First-principles data

## bond-cleaving attack of HF, accompanied by AcOH, on the Si–N bond of the Si3N4 cluster model Si(OH)3-NHSiH3 in water, microsolvated by 3 additional H2O, c(preassociated etchant) = 1 mol/L, associative path
ωB97M-V/SMD//B3LYP-D4 results
remark: this method missed its lab check; ωB97M-V's Si-N barriers are far below those from measured etch rates
gas-phase electronic contribution to the activation free energy at 25 °C: -42.3 kJ mol⁻¹
solvation contribution to the Gibbs free energy of activation (implicit solvent, 25 °C): 12.2 kJ mol⁻¹
ΔZPVE term in ΔG‡ (25 °C): 11.2 kJ mol⁻¹
thermal enthalpy correction to ΔG‡ (excluding ZPE) at 25 °C: -0.5 kJ mol⁻¹
entropic component of the activation free energy (−TΔS, 25 °C): 55.5 kJ mol⁻¹

## Zr-N bond-breaking reaction in wet etching of an oxidized zirconium nitride surface (modeled as the cluster Zr(OH)3-NHZr(OH)3) by aqueous HCl, 3 additional explicit water molecules, 1 M preassociated etchant, incoming ligand binds to the metal first
ωB97M-V/SMD//B3LYP-D4 results
remark: this method missed its lab check; rough, as its top isn't a saddle; the metal has fewer neighbors than in many solids, so may react far more easily than its film; the metal may hold too few waters; ωB97M-V's barriers on metals are below measured ones; forms with a further bridge, which can be much lower, were left out
gas-phase electronic contribution to the activation free energy at 25 °C: 36.1 kJ mol⁻¹
solvation contribution to the Gibbs free energy of activation (implicit solvent, 25 °C): 35.5 kJ mol⁻¹
ΔZPVE term in ΔG‡ (25 °C): -3.8 kJ mol⁻¹
thermal enthalpy correction to ΔG‡ (excluding ZPE) at 25 °C: -2.8 kJ mol⁻¹
entropic component of the activation free energy (−TΔS, 25 °C): 4.0 kJ mol⁻¹

## ethylenediamine-assisted hydrolysis of the Si–N bond in the silicon nitride cluster model Si(OH)3-NHSiH3 in aqueous solution, associative pathway, 3 additional explicit waters, etchant concentration 1 mol/L
ωB97M-V/SMD//B3LYP-D4 results
remark: this method missed its lab check; ωB97M-V's Si-N barriers are far below those from measured etch rates
gas-phase electronic contribution to the activation free energy at 25 °C: -13.4 kJ mol⁻¹
solvation contribution to the Gibbs free energy of activation (implicit solvent, 25 °C): 10.1 kJ mol⁻¹
ΔZPVE term in ΔG‡ (25 °C): 10.7 kJ mol⁻¹
thermal enthalpy correction to ΔG‡ (excluding ZPE) at 25 °C: -5.9 kJ mol⁻¹
entropic component of the activation free energy (−TΔS, 25 °C): 66.6 kJ mol⁻¹

## HO2⁻-induced Si–O scission in SiF3-OSiH3 (a cluster mimicking SiO2) in aqueous medium via a pathway that preserves the reagent's O–O bond, associative pathway, 3 additional explicit waters, etchant concentration 1 mol/L
ωB97M-V/SMD//B3LYP-D4 results
remark: this method missed its lab check
gas-phase electronic contribution to the activation free energy at 25 °C: 125.4 kJ mol⁻¹
solvation contribution to the Gibbs free energy of activation (implicit solvent, 25 °C): -65.0 kJ mol⁻¹
ΔZPVE term in ΔG‡ (25 °C): -9.6 kJ mol⁻¹
thermal enthalpy correction to ΔG‡ (excluding ZPE) at 25 °C: -7.3 kJ mol⁻¹
entropic component of the activation free energy (−TΔS, 25 °C): 17.9 kJ mol⁻¹

## Si–N bond cleavage in Si(NH2)2(OH)-NHSiH3 (a silicon nitride cluster model) by HF2⁻ with NH4⁺ in aqueous solution, microsolvated by 3 additional H2O, c(preassociated etchant) = 1 mol/L, associative path
ωB97M-V/SMD//B3LYP-D4 results
remark: this method missed its lab check; probably overstates the barrier, as another protonated group would leave first; ωB97M-V's Si-N barriers are far below those from measured etch rates
gas-phase electronic contribution to the activation free energy at 25 °C: 102.0 kJ mol⁻¹
solvation contribution to the Gibbs free energy of activation (implicit solvent, 25 °C): -51.4 kJ mol⁻¹
ΔZPVE term in ΔG‡ (25 °C): -6.0 kJ mol⁻¹
thermal enthalpy correction to ΔG‡ (excluding ZPE) at 25 °C: 0.1 kJ mol⁻¹
entropic component of the activation free energy (−TΔS, 25 °C): -3.6 kJ mol⁻¹

## the aqueous cleavage of the Ga-N bond of Ga(OH)2(H2O)-NHGa(OH)2(H2O) (a cluster model of GaN) by HF2⁻, 3 further explicit waters, etchant at 1 mol/L, a path on which the metal first binds the new group
ωB97M-V/SMD//B3LYP-D4 results
remark: this method missed its lab check; the metal has fewer neighbors than in many solids, so may react far more easily than its film; the metal may hold too few waters; ωB97M-V's barriers on metals are below measured ones; forms with a further bridge, which can be much lower, were left out
gas-phase electronic contribution to the activation free energy at 25 °C: 47.6 kJ mol⁻¹
solvation contribution to the Gibbs free energy of activation (implicit solvent, 25 °C): 24.6 kJ mol⁻¹
ΔZPVE term in ΔG‡ (25 °C): -10.1 kJ mol⁻¹
thermal enthalpy correction to ΔG‡ (excluding ZPE) at 25 °C: -0.9 kJ mol⁻¹
entropic component of the activation free energy (−TΔS, 25 °C): 1.6 kJ mol⁻¹

## breaking of the Si-O bond in a cluster model of SiO2, Si(OSiH3)2(OH)-OSiH3, on reaction with H2F3⁻ in the aqueous phase, associative pathway, 3 additional explicit waters, etchant concentration 1 mol/L
ωB97M-V/SMD//B3LYP-D4 results
remark: this method missed its lab check
gas-phase electronic contribution to the activation free energy at 25 °C: -78.7 kJ mol⁻¹
solvation contribution to the Gibbs free energy of activation (implicit solvent, 25 °C): 45.5 kJ mol⁻¹
ΔZPVE term in ΔG‡ (25 °C): 12.1 kJ mol⁻¹
thermal enthalpy correction to ΔG‡ (excluding ZPE) at 25 °C: -3.2 kJ mol⁻¹
entropic component of the activation free energy (−TΔS, 25 °C): 68.2 kJ mol⁻¹

## Hf–O bond cleavage by H3PO4 in the hafnium silicate cluster model Hf(OH)3-OSi(OH)3 in aqueous solution, 3 additional explicit waters, etchant concentration 1 mol/L, via initial coordination of the entering group to the metal
ωB97M-V/SMD//B3LYP-D4 results
remark: this method missed its lab check; the metal has fewer neighbors than in many solids, so may react far more easily than its film; the metal may hold too few waters; ωB97M-V's barriers on metals are below measured ones; forms with a further bridge, which can be much lower, were left out
gas-phase electronic contribution to the activation free energy at 25 °C: 10.1 kJ mol⁻¹
solvation contribution to the Gibbs free energy of activation (implicit solvent, 25 °C): 46.8 kJ mol⁻¹
ΔZPVE term in ΔG‡ (25 °C): -2.5 kJ mol⁻¹
thermal enthalpy correction to ΔG‡ (excluding ZPE) at 25 °C: -4.2 kJ mol⁻¹
entropic component of the activation free energy (−TΔS, 25 °C): 8.8 kJ mol⁻¹

## aqueous cleavage of the Ge-O bond of GeH2(GeH3)-OH (a cluster model of germanium) by HF with H3O⁺, microsolvated by 3 additional H2O, c(preassociated etchant) = 1 mol/L, associative path
ωB97M-V/SMD//B3LYP-D4 results
remark: this method missed its lab check; rough, as its top isn't a saddle
gas-phase electronic contribution to the activation free energy at 25 °C: -78.8 kJ mol⁻¹
solvation contribution to the Gibbs free energy of activation (implicit solvent, 25 °C): 29.7 kJ mol⁻¹
ΔZPVE term in ΔG‡ (25 °C): 13.5 kJ mol⁻¹
thermal enthalpy correction to ΔG‡ (excluding ZPE) at 25 °C: 2.0 kJ mol⁻¹
entropic component of the activation free energy (−TΔS, 25 °C): 47.8 kJ mol⁻¹

## the aqueous cleavage of the Si-Si bond of SiH(GeH3)2-SiH3 (a cluster model of SiGe) by F⁻, 3 further explicit waters, etchant at 1 mol/L, associative path
ωB97M-V/SMD//B3LYP-D4 results
remark: this method missed its lab check
gas-phase electronic contribution to the activation free energy at 25 °C: -29.8 kJ mol⁻¹
solvation contribution to the Gibbs free energy of activation (implicit solvent, 25 °C): 86.2 kJ mol⁻¹
ΔZPVE term in ΔG‡ (25 °C): -3.8 kJ mol⁻¹
thermal enthalpy correction to ΔG‡ (excluding ZPE) at 25 °C: -2.4 kJ mol⁻¹
entropic component of the activation free energy (−TΔS, 25 °C): 61.4 kJ mol⁻¹

## the aqueous cleavage of the Si-O bond of Si(OH)3-OSiH3 (a cluster model of SiO2) by HCl, 3 further explicit waters, etchant at 1 mol/L, its parts already together, associative path
ωB97M-V/SMD//B3LYP-D4 results
remark: this method missed its lab check
gas-phase electronic contribution to the activation free energy at 25 °C: -44.2 kJ mol⁻¹
solvation contribution to the Gibbs free energy of activation (implicit solvent, 25 °C): 67.5 kJ mol⁻¹
ΔZPVE term in ΔG‡ (25 °C): 9.2 kJ mol⁻¹
thermal enthalpy correction to ΔG‡ (excluding ZPE) at 25 °C: 1.5 kJ mol⁻¹
entropic component of the activation free energy (−TΔS, 25 °C): 51.2 kJ mol⁻¹

## cleavage of the Zn–O bond of the Zn(OH)(H2O)2–OZn(OH)(H2O)2 cluster by HCl in aqueous solution (model of In, Ga, Zn or Sn oxide, e.g. IGZO or ITO), 3 additional explicit water molecules, 1 M preassociated etchant, incoming ligand binds to the metal first
ωB97M-V/SMD//B3LYP-D4 results
remark: this method missed its lab check; the metal has fewer neighbors than in many solids, so may react far more easily than its film; the metal may hold too few waters; ωB97M-V's barriers on metals are below measured ones; forms with a further bridge, which can be much lower, were left out
gas-phase electronic contribution to the activation free energy at 25 °C: 30.5 kJ mol⁻¹
solvation contribution to the Gibbs free energy of activation (implicit solvent, 25 °C): 20.9 kJ mol⁻¹
ΔZPVE term in ΔG‡ (25 °C): -4.6 kJ mol⁻¹
thermal enthalpy correction to ΔG‡ (excluding ZPE) at 25 °C: -0.6 kJ mol⁻¹
entropic component of the activation free energy (−TΔS, 25 °C): -1.6 kJ mol⁻¹

## reaction of the F⁻ anion with the silicon nitride model compound Si(NH2)F2-NH2 to break the Si–N bond under aqueous conditions, associative pathway, 3 additional explicit waters, etchant concentration 1 mol/L
ωB97M-V/SMD//B3LYP-D4 results
remark: this method missed its lab check; ωB97M-V's Si-N barriers are far below those from measured etch rates
gas-phase electronic contribution to the activation free energy at 25 °C: -34.8 kJ mol⁻¹
solvation contribution to the Gibbs free energy of activation (implicit solvent, 25 °C): 22.0 kJ mol⁻¹
ΔZPVE term in ΔG‡ (25 °C): 3.9 kJ mol⁻¹
thermal enthalpy correction to ΔG‡ (excluding ZPE) at 25 °C: -8.1 kJ mol⁻¹
entropic component of the activation free energy (−TΔS, 25 °C): 70.0 kJ mol⁻¹

## aqueous cleavage of the Si-O bond of Si(OH)2(O⁻)-OSiH3 (a cluster model of SiO2 in an alkali) by HF with H3O⁺, microsolvated by 3 additional H2O, c(preassociated etchant) = 1 mol/L, associative path
ωB97M-V/SMD//B3LYP-D4 results
remark: this method missed its lab check
gas-phase electronic contribution to the activation free energy at 25 °C: 46.4 kJ mol⁻¹
solvation contribution to the Gibbs free energy of activation (implicit solvent, 25 °C): -21.1 kJ mol⁻¹
ΔZPVE term in ΔG‡ (25 °C): 2.3 kJ mol⁻¹
thermal enthalpy correction to ΔG‡ (excluding ZPE) at 25 °C: -2.7 kJ mol⁻¹
entropic component of the activation free energy (−TΔS, 25 °C): 7.2 kJ mol⁻¹

## cleavage of the Ge–O bond by H3PO4 in water for the Ge(OH)2F-OGe(OH)3 cluster model of GeO2, associative pathway, 3 additional explicit waters, etchant concentration 1 mol/L
ωB97M-V/SMD//B3LYP-D4 results
remark: this method missed its lab check
gas-phase electronic contribution to the activation free energy at 25 °C: 71.7 kJ mol⁻¹
solvation contribution to the Gibbs free energy of activation (implicit solvent, 25 °C): -24.0 kJ mol⁻¹
ΔZPVE term in ΔG‡ (25 °C): -2.3 kJ mol⁻¹
thermal enthalpy correction to ΔG‡ (excluding ZPE) at 25 °C: -0.1 kJ mol⁻¹
entropic component of the activation free energy (−TΔS, 25 °C): -1.0 kJ mol⁻¹

## the aqueous oxidation of the Si-As bond of SiH2(OH)-AsH2 (a cluster model of arsenic-doped silicon) by H2O2, 3 further explicit waters, etchant at 1 mol/L, multistep oxidation
ωB97M-V/SMD//B3LYP-D4 results
remark: this method missed its lab check
gas-phase electronic contribution to the activation free energy at 25 °C: 47.2 kJ mol⁻¹
solvation contribution to the Gibbs free energy of activation (implicit solvent, 25 °C): 3.4 kJ mol⁻¹
ΔZPVE term in ΔG‡ (25 °C): -0.1 kJ mol⁻¹
thermal enthalpy correction to ΔG‡ (excluding ZPE) at 25 °C: -3.8 kJ mol⁻¹
entropic component of the activation free energy (−TΔS, 25 °C): 57.4 kJ mol⁻¹

## HF2⁻-induced Ge–Ge cleavage of GeF3-GeH3 in water (cluster model for Ge), associative pathway, 3 additional explicit waters, etchant concentration 1 mol/L
ωB97M-V/SMD//B3LYP-D4 results
remark: this method missed its lab check; B3LYP-D4 and ωB97M-V disagree, so the saddle may be misplaced; ωB97M-V's barriers for Ge and SiGe are far above those from measured etch rates
gas-phase electronic contribution to the activation free energy at 25 °C: 140.5 kJ mol⁻¹
solvation contribution to the Gibbs free energy of activation (implicit solvent, 25 °C): -10.7 kJ mol⁻¹
ΔZPVE term in ΔG‡ (25 °C): -3.4 kJ mol⁻¹
thermal enthalpy correction to ΔG‡ (excluding ZPE) at 25 °C: -3.1 kJ mol⁻¹
entropic component of the activation free energy (−TΔS, 25 °C): 7.2 kJ mol⁻¹

## the aqueous cleavage of the Hf-O bond of Hf(OH)3-OHf(OH)3 (a cluster model of HfO2) by OH⁻, 4 further explicit waters, etchant at 1 mol/L, hydrolysis
ωB97M-V/SMD//B3LYP-D4 results
remark: this method missed its lab check; the metal has fewer neighbors than in many solids, so may react far more easily than its film; the metal may hold too few waters; ωB97M-V's barriers on metals are below measured ones; forms with a further bridge, which can be much lower, were left out
gas-phase electronic contribution to the activation free energy at 25 °C: 40.1 kJ mol⁻¹
solvation contribution to the Gibbs free energy of activation (implicit solvent, 25 °C): 11.8 kJ mol⁻¹
ΔZPVE term in ΔG‡ (25 °C): -0.2 kJ mol⁻¹
thermal enthalpy correction to ΔG‡ (excluding ZPE) at 25 °C: -3.9 kJ mol⁻¹
entropic component of the activation free energy (−TΔS, 25 °C): 7.4 kJ mol⁻¹

## aqueous cleavage of the Ge-Ge bond of GeH3-GeH3 (a cluster model of germanium) by F⁻, explicit solvation by 3 extra waters, 1 molar etchant, direct channel, not via an adduct
ωB97M-V/SMD//B3LYP-D4 results
remark: this method missed its lab check; ωB97M-V's barriers for Ge and SiGe are far above those from measured etch rates
gas-phase electronic contribution to the activation free energy at 25 °C: 39.2 kJ mol⁻¹
solvation contribution to the Gibbs free energy of activation (implicit solvent, 25 °C): 66.5 kJ mol⁻¹
ΔZPVE term in ΔG‡ (25 °C): -5.6 kJ mol⁻¹
thermal enthalpy correction to ΔG‡ (excluding ZPE) at 25 °C: -1.1 kJ mol⁻¹
entropic component of the activation free energy (−TΔS, 25 °C): 52.7 kJ mol⁻¹

## H2F3⁻-induced Ge–Ge cleavage of Ge(GeH3)(OH)2-GeH3 in water (cluster model for Ge), associative pathway, 3 additional explicit waters, etchant concentration 1 mol/L
ωB97M-V/SMD//B3LYP-D4 results
remark: this method missed its lab check; ωB97M-V's barriers for Ge and SiGe are far above those from measured etch rates
gas-phase electronic contribution to the activation free energy at 25 °C: -11.7 kJ mol⁻¹
solvation contribution to the Gibbs free energy of activation (implicit solvent, 25 °C): 82.6 kJ mol⁻¹
ΔZPVE term in ΔG‡ (25 °C): -8.3 kJ mol⁻¹
thermal enthalpy correction to ΔG‡ (excluding ZPE) at 25 °C: -0.6 kJ mol⁻¹
entropic component of the activation free energy (−TΔS, 25 °C): 56.9 kJ mol⁻¹

## aqueous cleavage of the Si-Si bond of Si(OSiH3)(SiH3)(OH)-SiH3 (a cluster model of silicon with oxygen) by OH⁻, associative pathway, 3 additional explicit waters, etchant concentration 1 mol/L
ωB97M-V/SMD//B3LYP-D4 results
remark: this method missed its lab check
gas-phase electronic contribution to the activation free energy at 25 °C: 38.5 kJ mol⁻¹
solvation contribution to the Gibbs free energy of activation (implicit solvent, 25 °C): 11.2 kJ mol⁻¹
ΔZPVE term in ΔG‡ (25 °C): -7.5 kJ mol⁻¹
thermal enthalpy correction to ΔG‡ (excluding ZPE) at 25 °C: -6.6 kJ mol⁻¹
entropic component of the activation free energy (−TΔS, 25 °C): 14.9 kJ mol⁻¹

## the aqueous cleavage of the Sn-O bond of Sn(CH3)(OH)2-OSn(OH)2CH3 (a cluster model of a tin-oxo resist) by water (helped by NH3), 3 further explicit waters, etchant at 1 mol/L, hydrolysis
ωB97M-V/SMD//B3LYP-D4 results
remark: this method missed its lab check; rough, as its top isn't a saddle; the metal has fewer neighbors than in many solids, so may react far more easily than its film; the metal may hold too few waters; ωB97M-V's barriers on metals are below measured ones; forms with a further bridge, which can be much lower, were left out
gas-phase electronic contribution to the activation free energy at 25 °C: 36.6 kJ mol⁻¹
solvation contribution to the Gibbs free energy of activation (implicit solvent, 25 °C): -5.7 kJ mol⁻¹
ΔZPVE term in ΔG‡ (25 °C): -6.2 kJ mol⁻¹
thermal enthalpy correction to ΔG‡ (excluding ZPE) at 25 °C: 0.1 kJ mol⁻¹
entropic component of the activation free energy (−TΔS, 25 °C): 0.6 kJ mol⁻¹

## the aqueous cleavage of the Ge-Ge bond of GeH(GeH3)2-GeH3 (a cluster model of germanium) by HF2⁻, 3 further explicit waters, etchant at 1 mol/L, direct path with no adduct
ωB97M-V/SMD//B3LYP-D4 results
remark: this method missed its lab check; ωB97M-V's barriers for Ge and SiGe are far above those from measured etch rates
gas-phase electronic contribution to the activation free energy at 25 °C: 34.7 kJ mol⁻¹
solvation contribution to the Gibbs free energy of activation (implicit solvent, 25 °C): 67.0 kJ mol⁻¹
ΔZPVE term in ΔG‡ (25 °C): 2.7 kJ mol⁻¹
thermal enthalpy correction to ΔG‡ (excluding ZPE) at 25 °C: 4.2 kJ mol⁻¹
entropic component of the activation free energy (−TΔS, 25 °C): 47.7 kJ mol⁻¹

## aqueous oxidation of the Si-H bond of SiH-H on an edge of a ten-atom cage cut from silicon and capped with H, as on a (100) face (a cluster model of silicon) by H2O2, 3 additional explicit water molecules, 1 M etchant, stepwise oxidation
ωB97M-V/SMD//B3LYP-D4 results
remark: this method missed its lab check
gas-phase electronic contribution to the activation free energy at 25 °C: 58.9 kJ mol⁻¹
solvation contribution to the Gibbs free energy of activation (implicit solvent, 25 °C): 30.7 kJ mol⁻¹
ΔZPVE term in ΔG‡ (25 °C): -4.0 kJ mol⁻¹
thermal enthalpy correction to ΔG‡ (excluding ZPE) at 25 °C: 1.7 kJ mol⁻¹
entropic component of the activation free energy (−TΔS, 25 °C): 49.9 kJ mol⁻¹

## aqueous cleavage of the Si-Si bond of Si(AsH2)(SiH3)(OH)-SiH3 (a cluster model of silicon with arsenic) by F⁻, associative pathway, 3 additional explicit waters, etchant concentration 1 mol/L
ωB97M-V/SMD//B3LYP-D4 results
remark: this method missed its lab check
gas-phase electronic contribution to the activation free energy at 25 °C: -84.3 kJ mol⁻¹
solvation contribution to the Gibbs free energy of activation (implicit solvent, 25 °C): 87.3 kJ mol⁻¹
ΔZPVE term in ΔG‡ (25 °C): 6.9 kJ mol⁻¹
thermal enthalpy correction to ΔG‡ (excluding ZPE) at 25 °C: -1.7 kJ mol⁻¹
entropic component of the activation free energy (−TΔS, 25 °C): 58.3 kJ mol⁻¹

## acid attack by aqueous H3O⁺ on Si(OH)3-OH that hydrolyzes its Si-O bond, associative pathway, 3 additional explicit waters, etchant concentration 1 mol/L
ωB97M-V/SMD//B3LYP-D4 results
remark: this method missed its lab check; probably too high, as the hydronium must stay beside the bond
gas-phase electronic contribution to the activation free energy at 25 °C: -49.2 kJ mol⁻¹
solvation contribution to the Gibbs free energy of activation (implicit solvent, 25 °C): 53.2 kJ mol⁻¹
ΔZPVE term in ΔG‡ (25 °C): 8.0 kJ mol⁻¹
thermal enthalpy correction to ΔG‡ (excluding ZPE) at 25 °C: -5.1 kJ mol⁻¹
entropic component of the activation free energy (−TΔS, 25 °C): 60.3 kJ mol⁻¹

## breaking of the Si-O bond in a cluster model of SiO2, Si(OSiH3)(OH)2-OSiH3, on reaction with OH⁻ in the aqueous phase, associative pathway, 3 additional explicit waters, etchant concentration 1 mol/L
ωB97M-V/SMD//B3LYP-D4 results
remark: this method missed its lab check
gas-phase electronic contribution to the activation free energy at 25 °C: 36.5 kJ mol⁻¹
solvation contribution to the Gibbs free energy of activation (implicit solvent, 25 °C): 12.4 kJ mol⁻¹
ΔZPVE term in ΔG‡ (25 °C): -1.4 kJ mol⁻¹
thermal enthalpy correction to ΔG‡ (excluding ZPE) at 25 °C: -3.7 kJ mol⁻¹
entropic component of the activation free energy (−TΔS, 25 °C): 9.9 kJ mol⁻¹

## aqueous cleavage of the Ge-Si bond of GeH-Si at a corner of a ten-atom cage cut from silicon and capped with H, as on a (111) face, with Si elsewhere (a cluster model of SiGe) by F⁻, explicit solvation by 3 extra waters, 1 molar etchant, direct channel, not via an adduct
ωB97M-V/SMD//B3LYP-D4 results
remark: this method missed its lab check; ωB97M-V's barriers for Ge and SiGe are far above those from measured etch rates
gas-phase electronic contribution to the activation free energy at 25 °C: 25.9 kJ mol⁻¹
solvation contribution to the Gibbs free energy of activation (implicit solvent, 25 °C): 93.7 kJ mol⁻¹
ΔZPVE term in ΔG‡ (25 °C): -7.9 kJ mol⁻¹
thermal enthalpy correction to ΔG‡ (excluding ZPE) at 25 °C: 0.2 kJ mol⁻¹
entropic component of the activation free energy (−TΔS, 25 °C): 57.3 kJ mol⁻¹

## breaking of the Si-O bond in a cluster model of SiO2, Si(OH)F2-OSiH3, on reaction with H2F3⁻ in the aqueous phase, associative pathway, 3 additional explicit waters, etchant concentration 1 mol/L
ωB97M-V/SMD//B3LYP-D4 results
remark: this method missed its lab check
gas-phase electronic contribution to the activation free energy at 25 °C: 0.7 kJ mol⁻¹
solvation contribution to the Gibbs free energy of activation (implicit solvent, 25 °C): 34.9 kJ mol⁻¹
ΔZPVE term in ΔG‡ (25 °C): -3.9 kJ mol⁻¹
thermal enthalpy correction to ΔG‡ (excluding ZPE) at 25 °C: 1.1 kJ mol⁻¹
entropic component of the activation free energy (−TΔS, 25 °C): -5.5 kJ mol⁻¹

## aqueous cleavage of the Si-O bond of Si(OH)3-OC2H5 (a cluster model of deposited SiO2) by acid hydrolysis with H3O⁺, associative pathway, 3 additional explicit waters, etchant concentration 1 mol/L
ωB97M-V/SMD//B3LYP-D4 results
remark: this method missed its lab check; probably too high, as the hydronium must stay beside the bond
gas-phase electronic contribution to the activation free energy at 25 °C: -56.7 kJ mol⁻¹
solvation contribution to the Gibbs free energy of activation (implicit solvent, 25 °C): 52.0 kJ mol⁻¹
ΔZPVE term in ΔG‡ (25 °C): 10.6 kJ mol⁻¹
thermal enthalpy correction to ΔG‡ (excluding ZPE) at 25 °C: -6.2 kJ mol⁻¹
entropic component of the activation free energy (−TΔS, 25 °C): 67.9 kJ mol⁻¹

## breaking of the Si-O bond in a cluster model of SiO2, Si(OSiH3)F2-OSiH3, on reaction with HF2⁻ in the aqueous phase, associative pathway, 3 additional explicit waters, etchant concentration 1 mol/L
ωB97M-V/SMD//B3LYP-D4 results
remark: this method missed its lab check
gas-phase electronic contribution to the activation free energy at 25 °C: -48.4 kJ mol⁻¹
solvation contribution to the Gibbs free energy of activation (implicit solvent, 25 °C): -0.4 kJ mol⁻¹
ΔZPVE term in ΔG‡ (25 °C): 9.2 kJ mol⁻¹
thermal enthalpy correction to ΔG‡ (excluding ZPE) at 25 °C: -3.0 kJ mol⁻¹
entropic component of the activation free energy (−TΔS, 25 °C): 65.7 kJ mol⁻¹

## aqueous reaction of HF with Si(NH2)F2–N(SiH3)2 (a molecular model of silicon nitride) to cleave the Si–N linkage, associative pathway, 3 additional explicit waters, etchant concentration 1 mol/L
ωB97M-V/SMD//B3LYP-D4 results
remark: this method missed its lab check; ωB97M-V's Si-N barriers are far below those from measured etch rates
gas-phase electronic contribution to the activation free energy at 25 °C: -26.9 kJ mol⁻¹
solvation contribution to the Gibbs free energy of activation (implicit solvent, 25 °C): 8.1 kJ mol⁻¹
ΔZPVE term in ΔG‡ (25 °C): 4.0 kJ mol⁻¹
thermal enthalpy correction to ΔG‡ (excluding ZPE) at 25 °C: -1.7 kJ mol⁻¹
entropic component of the activation free energy (−TΔS, 25 °C): 54.5 kJ mol⁻¹